PBEsol gives the MnP-type NiSi (011) twin boundary with Ag in place of Si (1.51 solute atoms/nm²) (remark: not checked against measurements; the solute's site lies off the boundary plane) a segregation energy from the same sort of site in bulk NiSi (negative if bound) at the most stable site of 0.09 eV.